{"formula": "breakup of the free Ga(NH₃)⁺ cation into a neutral Ga atom and the fragment ion NH₃⁺", "xc": "ωB97M-V//ωB97X-D3(BJ)", "remark": "not checked against measurements", "0 K dissociation energy [eV]": 5.51}
{"formula": "CFCl₂Br⁻(g) → CFClBr(g) + Cl⁻(g)", "xc": "ωB97M-V//ωB97X-D3(BJ)", "remark": "not checked against measurements", "0 K dissociation energy [eV]": 0.86}
{"formula": "gas-phase dissociation Fe(OH)(Me-amd)⁻ (rearranged) → Fe(Me-amd) + OH⁻", "case": "Me-amd: N,N'-dimethylacetamidinato", "xc": "ωB97M-V//ωB97X-D3(BJ)", "remark": "not checked against measurements; a ground state's spin is unsure", "0 K dissociation energy [eV]": 3.36}
{"formula": "reaction ZnH(NiPr₂)⁺(g) → Zn(NiPr₂)(g) + H⁺(g)", "xc": "ωB97M-V//ωB97X-D3(BJ)", "remark": "not checked against measurements", "0 K dissociation energy [eV]": 9.78}
{"formula": "the gas-phase dissociation GaMe2(vinyl)⁻ → GaMe2 + C2H3⁻", "xc": "ωB97M-V//ωB97X-D3(BJ)", "remark": "not checked against measurements; the ion is at best metastable", "0 K dissociation energy [eV]": 2.85}
{"formula": "gas-phase dissociation ZrCpH3⁺ (rearranged) → ZrCpH2⁺ + H", "xc": "ωB97M-V//ωB97X-D3(BJ)", "remark": "not checked against measurements", "0 K dissociation energy [eV]": 2.14}
{"formula": "gas-phase dissociation InMe2(NEt2)⁻ → InMe2⁻ + NEt2", "xc": "ωB97M-V//ωB97X-D3(BJ)", "remark": "not checked against measurements", "0 K dissociation energy [eV]": 1.75}
{"formula": "gas-phase dissociation SnH3(OSiMe3)⁻ → SnH3 + OSiMe3⁻", "xc": "ωB97M-V//ωB97X-D3(BJ)", "remark": "not checked against measurements", "0 K dissociation energy [eV]": 1.27}
{"formula": "InH₃(C₂H₄)⁻(g) → InH₂(C₂H₄)(g) + H⁻(g)", "xc": "ωB97M-V//ωB97X-D3(BJ)", "remark": "not checked against measurements", "0 K dissociation energy [eV]": 2.73}
{"formula": "gas-phase cleavage of the parent ion WCl₂(NH₂)⁺ into the fragment ion WCl(NH₂)⁺ and atomic Cl", "xc": "ωB97M-V//ωB97X-D3(BJ)", "remark": "not checked against measurements; a ground state's spin is unsure", "0 K dissociation energy [eV]": 4.23}
{"formula": "the gas-phase dissociation GeH2(C2H4)⁺ → GeH2 + C2H4⁺", "xc": "ωB97M-V//ωB97X-D3(BJ)", "remark": "not checked against measurements", "0 K dissociation energy [eV]": 3.10}
{"formula": "the gas-phase dissociation AlBr2⁺ → AlBr + Br⁺", "xc": "ωB97M-V//ωB97X-D3(BJ)", "remark": "not checked against measurements", "0 K dissociation energy [eV]": 6.35}
{"formula": "the gas-phase dissociation Ge(OH)2⁺ → Ge(OH) + OH⁺", "xc": "ωB97M-V//ωB97X-D3(BJ)", "remark": "not checked against measurements", "0 K dissociation energy [eV]": 7.78}
{"formula": "gas-phase H atom loss from TiH⁺ to form Ti⁺", "xc": "ωB97M-V//ωB97X-D3(BJ)", "remark": "not checked against measurements", "0 K dissociation energy [eV]": 2.37}
{"formula": "the gas-phase dissociation SiF3(NHMe)⁺ → SiF2(NHMe) + F⁺", "xc": "ωB97M-V//ωB97X-D3(BJ)", "remark": "not checked against measurements", "0 K dissociation energy [eV]": 14.84}
{"formula": "reaction TiOF⁺(g) → TiO(g) + F⁺(g)", "xc": "ωB97M-V//ωB97X-D3(BJ)", "remark": "not checked against measurements", "0 K dissociation energy [eV]": 15.41}
{"formula": "SnOCl⁻(g) → SnO(g) + Cl⁻(g)", "xc": "ωB97M-V//ωB97X-D3(BJ)", "remark": "not checked against measurements", "0 K dissociation energy [eV]": 1.59}
{"formula": "CoClBr₂⁻(g) → CoClBr(g) + Br⁻(g)", "xc": "ωB97M-V//ωB97X-D3(BJ)", "remark": "not checked against measurements", "0 K dissociation energy [eV]": 2.42}
{"formula": "the gas-phase dissociation SiF3(NHtBu)⁻ → SiF3 + NHtBu⁻", "xc": "ωB97M-V//ωB97X-D3(BJ)", "remark": "not checked against measurements; the ion is at best metastable; a dipole-bound anion wouldn't show in this basis", "0 K dissociation energy [eV]": 3.35}
{"formula": "gas-phase dissociation GeH3Me⁺ (in loosely held pieces) → GeH2Me + H⁺", "xc": "ωB97M-V//ωB97X-D3(BJ)", "remark": "not checked against measurements", "0 K dissociation energy [eV]": 7.40}
{"formula": "gas-phase fragmentation of the C₂F₄⁻ anion to C₂F₃⁻ and atomic fluorine", "case": "parent molecule: tetrafluoroethylene", "xc": "ωB97M-V//ωB97X-D3(BJ)", "remark": "not checked against measurements; the ion is at best metastable", "0 K dissociation energy [eV]": 3.05}
{"formula": "gas-phase dissociation Ru(PhEt)(chd)⁺ → Ru(chd)⁺ + PhEt", "case": "PhEt: ethylbenzene, chd: 1,3-cyclohexadiene", "xc": "ωB97M-V//ωB97X-D3(BJ)", "remark": "not checked against measurements", "0 K dissociation energy [eV]": 3.16}
{"formula": "the gas-phase dissociation PtOBr2⁺ → PtBr2 + O⁺", "xc": "ωB97M-V//ωB97X-D3(BJ)", "remark": "not checked against measurements", "0 K dissociation energy [eV]": 6.56}
{"formula": "gas-phase dissociation ZrCl3(OSiMe3)⁻ → ZrCl2(OSiMe3)⁻ + Cl", "xc": "ωB97M-V//ωB97X-D3(BJ)", "remark": "not checked against measurements", "0 K dissociation energy [eV]": 5.08}
{"formula": "the gas-phase dissociation CoCl⁻ → Co⁻ + Cl", "xc": "ωB97M-V//ωB97X-D3(BJ)", "remark": "not checked against measurements; the double hybrid and the other functionals disagree", "0 K dissociation energy [eV]": 4.52}
{"formula": "gas-phase unimolecular decomposition of the MgBr(NH₂) cation to the MgBr cation and neutral NH₂", "xc": "ωB97M-V//ωB97X-D3(BJ)", "remark": "not checked against measurements", "0 K dissociation energy [eV]": 2.20}
{"formula": "gas-phase dissociation SnMe3(NHtBu)⁺ → SnMe2(NHtBu)⁺ + CH3", "xc": "ωB97M-V//ωB97X-D3(BJ)", "remark": "not checked against measurements", "0 K dissociation energy [eV]": 1.50}
{"formula": "CH₃⁺ formation by elimination of neutral C₂H₅ from gas-phase C₃H₈⁺", "case": "parent molecule: propane", "xc": "ωB97M-V//ωB97X-D3(BJ)", "remark": "not checked against measurements", "0 K dissociation energy [eV]": 2.82}
{"formula": "gas-phase dissociation TiCl4(NCMe)⁺ → TiCl3(NCMe) + Cl⁺", "case": "NCMe: acetonitrile", "xc": "ωB97M-V//ωB97X-D3(BJ)", "remark": "not checked against measurements", "0 K dissociation energy [eV]": 6.36}
{"formula": "gas-phase fragmentation of the BCl₂Br⁻ anion to BClBr⁻ and atomic chlorine", "xc": "ωB97M-V//ωB97X-D3(BJ)", "remark": "not checked against measurements", "0 K dissociation energy [eV]": 4.12}
{"formula": "the gas-phase dissociation TiF4(NMe3)⁺ (in loosely held pieces) → TiF3(NMe3) + F⁺", "xc": "ωB97M-V//ωB97X-D3(BJ)", "remark": "not checked against measurements", "0 K dissociation energy [eV]": 14.15}
{"formula": "SiCl₂BrI⁻(g) → SiClBrI(g) + Cl⁻(g)", "xc": "ωB97M-V//ωB97X-D3(BJ)", "remark": "not checked against measurements", "0 K dissociation energy [eV]": 2.29}